Simulation summary

We ran a mean-field microkinetic model on optB88-vdW//rev-vdW-DF2 (worse than guessing on published processes) on thermal HfSi ALD on Si-terminated HfSi(210) (b < c < a) using a HfF4/SiH3CH3 pulse sequence (doses: 10 Pa for 2 s then 100 Pa for 10 s, with 5 s purges) (remark: this model missed its lab check; saturation is unsure, as dense layers rebuild the surface; no growth of HfSi; that may be false, as this functional puts deposition too far uphill) and found that its net Hf GPC at 100 °C is 0.00 atoms/nm² and its net Si GPC at 100 °C is 0.00 atoms/nm².